Sc2Zn (I4/mmm), (100) surface, 8.1 Å film by HSE06 -> density of states N(E) averaged over approximately EF ± 0.2 eV 0.707 states/eV per atom
W5Nb3 (Im-3m, cubic), neutral W-on-Nb antisite (W_Nb), 32-atom host supercell by r2SCAN -> density of states N(E) averaged over approximately EF ± 0.4 eV 0.471 states/eV per atom
InYI6 (C2, monoclinic), sheet, N = 2 layers by HSE06+D3 -> mean nearest-neighbour (NN) spacing 2.943 Å, thickness t measured between outermost atomic centres 10.62 Å, mean interlayer d-spacing 7.172 Å
InTi5 (P-62m, hexagonal), neutral In-on-Ti antisite (In_Ti) (next to 2 In and 10 Ti), 36-atom host supercell by PBEsol -> density of states N(E) averaged over approximately EF ± 0.4 eV 1.147 states/eV per atom
CdPb4S5 (I4/m, tetragonal) by PET-OMat-S (machine-learned potential) -> elastic stiffness coefficient c44 15.80 GPa, VRH Poisson's ratio 0.311, isotropic aggregate VP 3.461 km s⁻¹, isotropic aggregate VS 1.813 km s⁻¹, θD from elastic constants 203.9 K
Zn2Ni4La (I4/mmm, tetragonal), neutral Ni-on-Zn antisite (Ni_Zn), 28-atom host supercell, chemical potentials taken from the elemental phases by MACE-MPA-0 (machine-learned potential) -> energy of formation 0.36 eV
Rh3Ir4Fe (C2/m, monoclinic), (0 1 0) surface plane, 4.0 Å thick film by PBEsol -> vacuum work function 4.84 eV
Zn3Cd4S4Se3 (R3m, rhombohedral), substitutional P on the S site (P_S) (site 3 of 4), 1 out of 12 by PBEsol (remark: doubtful: it relaxed to a cell whose proportions differ from the given one's by over 8%) -> substitution energy E_sub 2.35 eV
ZrHf3Sc4N8 (R-3m, rhombohedral) by PBEsol -> density of states N(E) averaged over approximately EF ± 0.4 eV 0.224 states/eV per atom
A15 AuTa3 (Pm-3n, cubic), substitutional Y on the Au site (Y_Au), 1 out of 8 by HSE12 -> density of states N(E) averaged over approximately EF ± 0.4 eV 0.717 states/eV per atom
In2BNP2 (P3m1, trigonal) by LDA -> density of states N(E) averaged over approximately EF ± 0.4 eV 0.106 states/eV per atom
Zr3TaC2N2 (R-3m), neutral N vacancy, 32-atom cell, from the pure elements by SevenNet-0 (machine-learned potential) -> energy of formation 3.13 eV
AlCu3Ni4 (Pmm2, orthorhombic), substitutional Sn on the Al site (Sn_Al), 1 out of 4 by SevenNet-l3i5 (machine-learned potential) -> substitution energy E_sub 1.39 eV
CaRb2Br4 (C2/m, monoclinic), (0 1 0) surface plane, 10.8 Å thick film by HLE17 -> computed E_gap 4.61 eV
Sn4CdZn3As6Sb2 (P1, triclinic) by PET-MAD-S 1.6+D3(BJ) (machine-learned potential) -> bulk modulus B 55 GPa
AuCuRb2Cl6 (I4/mmm, tetragonal) by HSE06 -> calculated density 3.743 g cm⁻³, mean nearest-neighbour (NN) spacing 2.538 Å, lattice parameter a 7.265 Å, cell length c 10.83 Å, mean separation ⟨d⟩ between rubidium and its 12 closest neighbors 3.718 Å